With r²SCAN on HSE06 geometries, we obtain for Be on Al's site next to Mg on Al's site in wurtzite AlN (space group P63mc) (charge -1, spin 1/2, about Cs symmetry, nucleus: Al with 4 N at 1.87 to 1.90 Å, 1.9 Å from the atom with the most spin, mean of 2 alike) (remark: the isotropic part lacks core polarization) an isotropic ²⁷Al hyperfine coupling a of -24.6 MHz and an axial ²⁷Al hyperfine coupling b (A∥ = a + 2b) of 0.58 MHz.
Calculations on OH* on Rh(211) at an acac precoverage of 1.7 nm⁻² (1.78 nm² cell, acac: acetylacetonate) with r²SCAN+rVV10//rev-vdW-DF2 (remark: the same calculation in rev-vdW-DF2 missed its lab check on clean surfaces; the slab's lower magnetic state isn't used) yield a formation energy (against H2O(g) and H2(g)) of -0.68 eV.
Calculations on a Ga atom (bonded to 4 O; 2.89 Å from the defect) at an O vacancy holding one H (charge +1; as H on metal; the missing O was bonded to 1 Ga and 2 Zn; nearest metals Zn at 1.7 Å, Zn at 1.8 Å, Ga at 2.9 Å, Zn at 3.0 Å and Zn at 3.5 Å) in amorphous GaZnO_x (Ga/Zn = 1/5) with r2SCAN (remark: such values missed their lab check; a learned potential made the glass) yield a quadrupole coupling C_Q of ⁷¹Ga of -13.6 MHz and a field-gradient asymmetry η of 0.68.
With r2SCAN, we obtain for the H(i)–N(P) complex in InP (charge 0, C3v symmetry, local vibrational mode: the 3rd highest of 4, 2-fold degenerate) an isotope shift of the harmonic wavenumber (D in place of the defect's H) of -11.4 cm-1, a harmonic H/D wavenumber ratio (D in place of the defect's H) of 1.027 and an isotope shift of the harmonic wavenumber (¹⁵N in place of ¹⁴N at the defect's N) of -13.3 cm-1.
Calculations on the gas-phase ligand exchange CrO2Cl2 + Al(N(CH3)2)3 → CrO2(N(CH3)2)Cl + Al(N(CH3)2)2Cl with ωB97X-D3(BJ) yield a reaction entropy at 298 K and 1 bar of 22.1 J/(mol K) and a zero-point contribution to the reaction enthalpy of 1.5 kJ/mol.
With r²SCAN ΔSCF on r²SCAN+rVV10 geometries, we obtain for a surface Ga atom (bonded to 3 O, and to Cl of the adsorbate; 0.1 Å below the adsorbate-free surface's top heavy atom; Ga-O 1.76 to 1.87 Å, Ga-adsorbate Cl 2.41 Å; one of 2 alike) beside reacted SiHCl3 (split into Cl2HSi (on Ga and O) and Cl (on Ga)) on clean (010) surface of β-Ga2O3 (coverage 0.73 per nm²) (remark: its lab check passed, but had no case like this; the surface is metastable, as it has a lower form; other products may be lower) a core-level Ga 2p3/2 binding-energy shift (relative to the substrate's own line) of 0.18 eV, an initial-state part of the Ga 2p3/2 shift (relative to the substrate's own line) of 0.24 eV and a final-state (screening) part of the Ga 2p3/2 shift (relative to the substrate's own line) of -0.06 eV.
Calculations on NiSi (MnP-type), (101) twin boundary, Ru on Ni site (one solute atom per 1.01 nm²) with RPBE (remark: not checked against measurements; the fracture surfaces are metastable) yield a Rice-Wang change in the work of separation per solute atom (negative if embrittling) (solute at its most stable site on either fracture surface) of -0.37 eV.
With HSE06, we obtain for an added Cl atom (bonded to 1 Ga at 2.22 Å; 0.5 Å into the amorphous Al2O3 from the interface) at a Ga dangling bond (backed by two As and one O) with added Cl (charge 0; 0.2 Å into the GaAs from the interface) in a stack of Al2O3 on Ga-terminated GaAs(001) (remark: one small model of the interface) an intrinsic-atomic-orbital (IAO) charge of Cl (ground state) of -0.23 e.
Calculations on the O(i)–Hf(La) complex in hexagonal La2O3 (charge +2, spin 1/2, about C1 symmetry, nucleus: La with 7 O at 2.32 to 2.73 Å, 2.65 Å from the atom with the most spin) with PBEsol on HSE06 geometries (remark: the isotropic part lacks core polarization) yield an isotropic ¹³⁹La hyperfine coupling a of -1.77 MHz and an axial ¹³⁹La hyperfine coupling b (A∥ = a + 2b) of 18.5 MHz.
Calculations on a Ga atom (bonded to 5 O; to 4 O without the defect; 3.23 Å from the defect) at an O vacancy holding one H (charge -1; as H on metal; the missing O was bonded to 2 Ga and 1 Zn; nearest metals Zn at 1.8 Å, Ga at 1.8 Å, Ga at 2.4 Å, Ga at 3.0 Å and Ga at 3.2 Å) in amorphous GaZnO_x (Ga/Zn = 2/1) with LAK on r²SCAN geometries (remark: such values missed their lab check; a learned potential made the glass; it may ionize in a larger cell; metals trap two of the electrons) yield a quadrupole coupling C_Q of ⁷¹Ga of -7.5 MHz.
With LDA, we obtain for the tetragonal (P42/nmc) phase of ZrO2 with cation-site V on 6.25% of cation sites and anion-site N on 3.12% of anion sites (stress-free, one quasi-random Zr30V2O62N2 cell) (remark: the same calculation in r2SCAN+rVV10 missed its lab check) a mean static permittivity (at fixed strain) of 40.4, a lowest principal static permittivity (at fixed strain) of 21.7, a middle principal static permittivity (at fixed strain) of 44.5 and a highest principal static permittivity (at fixed strain) of 55.1.
With r²SCAN ΔSCF on r²SCAN+rVV10 geometries, we obtain for a B atom (bonded to 3 Cl, and to O of the surface) of intact adsorbed BCl3 on Si0.5Ge0.5(100) with Si–OH and Ge–H on every dimer, alternating sides along the dimer row (coverage 0.82 per nm²) (remark: its lab check passed, but had no case like this; one random arrangement of the alloy) a core-level B 1s binding energy (from the vacuum level of the adsorbate-free surface, calibrated to one measured line) of 197.86 eV.
Calculations on the recoil ejection of Cl from the surface of amorphous HfO2 initially with 6.7 OH per nm², after 5.0 per nm² of the OH were replaced with Cl (kick along the outward normal to the Cl atom, which has 3 Cl-Hf bonds to the surface and lies 2.01 Å below the highest atom, 1.19 nm² cell at 0 K, one trajectory after a recoil of 7.69 eV) with r²SCAN molecular dynamics (remark: the fragment may still share charge with the slab where its flight was stopped; a learned potential made the glass) yield a kinetic energy of the Cl along the normal (at 8.38 fs) of 6.95 eV, a kinetic energy of the Cl along the normal (at 17.32 fs) of 5.68 eV, a kinetic energy of the Cl along the normal (at 26.32 fs) of 4.57 eV, a kinetic energy of the Cl along the normal (at 36.82 fs) of 3.64 eV, a kinetic energy of the Cl along the normal (at 48.82 fs) of 2.97 eV and a kinetic energy of the Cl along the normal (at 62.32 fs) of 2.49 eV.
With r²SCAN ΔSCF, we obtain for S on N's site next to Zn on Ga's site in wurtzite GaN (space group P63mc) (charge 0, atom: Ga with 3 N at 1.92 Å and 1 S at 2.23 Å, 2.2 Å from the defect) (remark: such values missed their lab check, which had only other elements) a core-level Ga 2p binding-energy shift (relative to the perfect crystal) of 0.32 eV, an initial-state part of the Ga 2p shift (relative to the perfect crystal) of 0.45 eV and a final-state (screening) part of the Ga 2p shift (relative to the perfect crystal) of -0.13 eV.
With optB88-vdW//rev-vdW-DF2, we obtain for the reaction H2* → 2 H* on Si-terminated tetragonal WSi2(112) precovered with 12.1 Si per nm² (1.24 nm² cell) (remark: the same calculation in rev-vdW-DF2 missed its lab check on clean surfaces' barriers; the surface itself rearranges) an activation barrier from the adsorbed reactant of 0.99 eV, a reverse activation barrier from the separately adsorbed products of 1.47 eV, an energy of the transition state relative to the gas-phase reactant of 0.91 eV and an energy of the transition state less that on the clean surface, both relative to the gas of 0.27 eV.
With CCSD(T)//ωB97X-D3(BJ), we obtain for the gas-phase dissociative electron attachment e⁻ + ZrCl4(AsH3) → ZrCl3(AsH3) + Cl⁻ (remark: not checked against measurements) a thermochemical threshold energy at 0 K of 1.23 eV.
Calculations on one NO molecule in amorphous As2Se3 with transition-state theory on r²SCAN on r²SCAN+rVV10 geometries (remark: not checked against measurements; a learned potential made the glass; the search can miss sites where the gas takes an electron or reacts; uncertain by an order of magnitude or more; a real film may be far more permeable; in some cells a lower path may be missing, or what the saddle joins is unconfirmed, or the gas is partly an ion, which semilocal DFT favours, or the gas only turns or shifts at the saddle, or the barrier is only a lower bound for its path) yield a log10 of the permeability in mol/(m s Pa) (dilute gas, 25 °C, median over 5 cells) of -28.1, a log10 of the permeability in mol/(m s Pa) (dilute gas, 200 °C, median over 5 cells) of -23.5 and a log10 of the permeability in mol/(m s Pa) (dilute gas, 400 °C, median over 5 cells) of -21.1.
With DD-RSH-CAM, we obtain for Be(Zn) in MgZn7Se8 (space group F-43m) (an ordered alloy, on the 24g site with 4 Se neighbours at a mean 2.46 Å) a distance from the Be atom to its nearest neighbour, Se (charge 0) of 2.25 Å and a displacement of the Be atom from the lattice site (charge 0) of 0.02 Å.
With TASK, we obtain for Si-site C complexed with H in the vicinity of the interface between SiO2 and basal-plane 4H-SiC (3.8 Å into the 4H-SiC from interface 2, the C face, (000-1), of 4H-SiC against SiO2) (remark: one site in one model; shallow levels aren't counted; the passivant doesn't stay bonded at the defect) a stable charge with the Fermi level at the VBM of 4H-SiC of 1 e and a stable charge with the Fermi level at the CBM of 4H-SiC of -1 e.
Calculations on vanadium substituting for Al in corundum (Al2O3) (charge +2, no free-carrier scattering, 1e20 defects/cm³, averaged over directions) with HSE06 (partly with r²SCAN force constants) + T-matrix and Boltzmann transport (remark: the same calculation in r2SCAN missed its lab check on dopants that give free carriers) yield a lattice thermal conductivity at 300 K (with only the defect's mass change) of 35.2 W/(m K).
Calculations on the reaction NMe2* + H* → HNMe2 (ligand's removal by adsorbed hydrogen; following HNMe2 → NMe2* + H*) on clean Pt(111) (1.07 nm² cell) with transition-state theory on r²SCAN+rVV10 (remark: not checked against measurements; its electronic state is in doubt; the products lie above the transition state) yield a log10 of the rate constant of crossing the barrier in s⁻¹ (100 °C) of 5.1, a log10 of the rate constant of crossing the barrier in s⁻¹ (200 °C) of 6.9, a log10 of the rate constant of crossing the barrier in s⁻¹ (300 °C) of 8.1 and a log10 of the rate constant of crossing the barrier in s⁻¹ (400 °C) of 8.9.
With HSE06 on r²SCAN geometries, we obtain for an O atom (bonded to 2 In and 1 Ga; 3.51 Å from the defect) at an O vacancy (charge +2; the missing O was bonded to 1 In, 1 Ga and 1 Zn; nearest metals Zn at 1.7 Å, Ga at 1.9 Å, In at 2.3 Å, Ga at 3.5 Å and Ga at 3.8 Å) in In-Ga-Zn oxide (amorphous, 2:3:1 metal atomic ratio) (remark: such values missed their lab check; a learned potential made the glass) a quadrupole coupling C_Q of ¹⁷O of 5.11 MHz.
Calculations on an O atom (neighbours Ga at 2.00 Å (which has 5 O), In at 2.09 Å (5 O), In at 2.13 Å (6 O)) in amorphous In-Ga oxide (In:Ga = 1:1) (defect-free, quenched sample 7, 1 eV broadening, energy scale calibrated to ZnO's measured peak) with r²SCAN with half a core hole (remark: not checked against measurements; a learned potential made the glass) yield a peak cross-section of the O K-edge absorption (1st of 3 peaks) of 0.79 Mb, a peak cross-section of the O K-edge absorption (2nd of 3 peaks) of 1.23 Mb and a peak cross-section of the O K-edge absorption (3rd of 3 peaks) of 0.94 Mb.
With r2SCAN, we obtain for Ni solute in HfC (space group Fm-3m) (rich limits set by the pure elements or spontaneous vacancies, ignoring other compounds) (remark: this method missed its lab check) an equilibrium activation energy of diffusion by C vacancies, from its most stable site (Hf-rich) of 3.01 eV and an equilibrium activation energy of diffusion by C vacancies, from its most stable site (C-rich) of 4.46 eV.
With r²SCAN+rVV10 + harmonic transition-state theory on rescaled rev-vdW-DF2 geometries and vibrations, we obtain for nitrogen in-diffusion at the Si/Ti-terminated C54-TiSi2(131) surface (axes a < b < c, the most weakly bound atom of an adsorbed layer of 9.5 N atoms/nm² (7 per cell), with the others left on the surface, from its most stable site on the surface to that up to 2.15 Å deep) (remark: not checked against measurements; the layer reconstructs the surface, and other reconstructions may be lower; a lower route may have been missed) a log10 of the rate constant in s⁻¹ (200 °C) of -6.8, a log10 of the rate constant in s⁻¹ (300 °C) of -3.3 and a log10 of the rate constant in s⁻¹ (400 °C) of -0.9.
With optB88-vdW//rev-vdW-DF2, we obtain for CH3NC(CH3)O(ads) → CH3CNCH3(ads) + O(ads) on the Cu(111) surface (remark: not checked against measurements) a reaction energy (each species adsorbed separately) of 1.29 eV.
With r2SCAN, we obtain for the Σ3 (111) symmetric tilt grain boundary about [1-10] in CsCl-type RhAl (pulled along its normal at 0 K with the lateral lattice held, 28-site bicrystal 4.2 Å across at its narrowest with boundaries 12 Å apart) (remark: not checked against measurements) a change in the ideal tensile strength from the perfect crystal's (that being pulled the same way in its smallest cell) of -33.0 %.
Calculations on an In atom (bonded to 5 O at 2.06 to 2.28 Å) in In-Ga-Zn oxide (amorphous, 3:1:1 metal atomic ratio) (defect-free, quenched sample 6) with LAK on r²SCAN geometries (remark: such values missed their lab check, which had only other elements; a learned potential made the glass) yield a quadrupole coupling C_Q of ¹¹⁵In of -298 MHz.
Calculations on a single Ge vacancy in the near-interface region of GeO2 on (001)-oriented Ge (2.1 Å into the Ge from interface 1, at a site bonded to 4 Ge) with TASK (remark: one site in one model; shallow levels aren't counted; the defect moves or rebonds away from this site; includes a wider rearrangement of the stack) yield a stable charge with the Fermi level at the VBM of Ge of 0.00 e and a stable charge with the Fermi level at the CBM of Ge of -2 e.
Calculations on a single interstitial Pt atom in a-Si2N2O (charge -1, Fermi level at mid-gap, mean over cells' lowest sites) with r2SCAN (remark: not checked against measurements; a learned potential made the glass) yield a solution energy (against bulk Pt) of 2.17 eV and a solution energy (against a free Pt atom) of -3.50 eV.
With RPBE//rev-vdW-DF2, we obtain for the reaction Ru(acac)3* → Ru(CH3C(O)CHC(CH2)O)(acac)2* + H* on Ru(10-15) precovered with 5.9 Al per nm² (1.69 nm² cell, acac: acetylacetonate) (remark: it binds differently on the clean surface) an energy of the transition state less that on the clean surface, both relative to the gas of 1.24 eV.
With PBEsol ΔSCF on HSE06 geometries, we obtain for an O atom (bonded to 4 Zr at 2.04 to 2.30 Å; 2.4 Å from the defect's centre; 6.0 Å into the amorphous ZrO2 from the other interface) at an O vacancy (charge +1; spin moment 1 μB; 5.7 Å into the amorphous ZrO2 from the interface) in a stack of amorphous ZrO2 on amorphous Al2O3 (remark: atoms' shifts narrowly missed their lab check; one small model of the interface) an initial-state part of the O 1s shift (relative to the mean line inside the amorphous ZrO2 without the defect) of 0.81 eV and a final-state (screening) part of the O 1s shift (relative to the mean line inside the amorphous ZrO2 without the defect) of 0.06 eV.